DFT results

At the a collision-limit estimate on CCSD(T)//PBE0-D3(BJ) with Lindemann falloff level, the gas-phase reaction MoO2Br2 → MoO2Br + Br (remark: not checked against measurements) shows a log10 of the upper limit to the rate constant in s⁻¹ at 300 °C in 100 Pa of N2 of -15.8.

According to a collision-limit estimate on r²SCAN-D4//PBE0-D3(BJ) with Lindemann falloff, the gas-phase reaction MoO2Cl2 → MoO2Cl + Cl (remark: not checked against measurements) has a log10 of the upper limit to the rate constant in s⁻¹ at 300 °C in 100 Pa of N2 of -22.7.